DFT results

Calculations on a gold dopant on a nickel site in Ni4YCaSi4 [Cmmm] (1 of 12 replaced) with HLE17 yield a density of states N(E) averaged over approximately EF ± 0.4 eV of 0.557 states/eV per atom.
Calculations on a lead dopant on a zirconium site (site 3 of 3) in NbZrCN [P3m1] (1 of 12 replaced) with HSE06 yield an energy of substitution of 7.19 eV.
Calculations on the (11-20) surface of AcCuF6 [R-3m] (10.7 Å film) with HSE12 yield a maximum local spin moment of 1.253 μB.
Calculations on the neutral silicon self-interstitial in Sn3Ge3Si [Imm2] (28-atom cell, μi = μi(pure element)) with r2SCAN yield a ΔEf of 2.54 eV.
Calculations on a neutral missing antimony atom in Pb2YSbO6 [C2/m] (supercell size: 40 atoms) with HSE06 yield a calculated largest energy gap near the Fermi level of 1.529 eV and a calculated energy gap between occupied and unoccupied states of 0.000 eV.
With HSE06, we obtain for Ta2Zr2Mg5 [Immm] a calculated Eg of 0.00 eV.
Calculations on a molybdenum dopant on an iridium site (site 1 of 2) in Ir3Fe [P4/mmm] (1 of 24 replaced) with r2SCAN (remark: doubtful: it includes the strain energy of another functional's geometry) yield an energy of substitution of 0.03 eV.
Calculations on Sr3ScTi2O9 [P-3m1] with r2SCAN yield a unit-cell edge length a of 5.615 Å and a unit-cell parameter c of 6.887 Å.
With HSE06, we obtain for MgCa4Te5 [R-3m] a calculated largest energy gap near the Fermi level of 2.356 eV and a calculated energy gap between occupied and unoccupied states of 2.356 eV.
Calculations on the (110) surface of Y4ScAg5 [P4/mmm] (9.9 Å film) with r2SCAN yield a surface energy of 1.10 J/m².
With r2SCAN, we obtain for Al3Ni2Pt3 [P4mm] a unit-cell edge length a of 3.894 Å, a unit-cell parameter c of 7.233 Å, a theoretical density of 11.87 g/cm3, an average nearest-neighbor distance ⟨dNN⟩ of 2.506 Å and an average nearest-neighbor distance around Ni (CN = 12) of 2.697 Å.
With HSE06, we obtain for a (001) thin film of AuPtHf2 (thickness ≈ 13 Å, indices referred to the ordered cell, Sc substituted for the outermost Hf) a calculated Eg of 0.00 eV.